First-principles data

Within HSE06 hybrid DFT, chromium incorporated on the silicon sublattice (Cr_Si) in β-Si₃N₄ (charge +1, spin 1/2, about Cs symmetry, nucleus: Cr with 4 N at 1.77 to 1.79 Å, part of the defect and with the most spin) (remark: transition-metal guests' couplings missed their lab check; the orbital term is left out, and may be large) is found to have a ⁵³Cr isotropic hyperfine parameter a of 18.9 MHz and an axial part (A∥ − A_iso)/2 of the ⁵³Cr hyperfine tensor of -21.8 MHz. Lu₅Ge₃C (P6₃/mcm, hexagonal) was studied in r2SCAN meta-GGA, where its lattice constant a equals 8.236 Å and its unit-cell edge length c equals 6.276 Å.